compound & space group & case & theory & result \\
\hline
MgNiMn3O8 & R-3m & (0001) surface & r2SCAN+U & surface energy 0.9 J/m2 \\
HfCoPt$_{2}$ & #123 & - & r²SCAN & energy of the cheapest swap of two unlike atoms 0.50 eV \\
VSiAs & #129 & - & r²SCAN & bulk modulus 158 GPa \\
Pt15B16As & Cm & no spin & r²SCAN & formation energy -0.1 eV/atom \\